copper dialuminide (CuAl$_{2}$) [#140], silicon-for-copper substitution, θ phase, 96-atom host supercell
functional: DFT (r2SCAN)
remark: not checked against measurements; the lone Si has another site of nearly the same energy
site preference energy (by which it's more stable than Si on Al's site, in the Al-rich limit): 0.03 eV